Calculated properties

* CoFe<sub>2</sub>GeTe<sub>2</sub> [No. 160]: r²SCAN (remark: the magnetic order is undecided) magnetic moment 0.00 Bohr magnetons per atom
* La<sub>3</sub>Th<sub>3</sub>PaO<sub>13</sub> [No. 146]: r²SCAN α<sub>V</sub>/3 at 300 K (r2SCAN, full QHA) 9.0 ppm/K, absolute ratio of negative- to positive-Grüneisen mode contributions to thermal expansion at 300 K, calculated with r²SCAN 0.00 %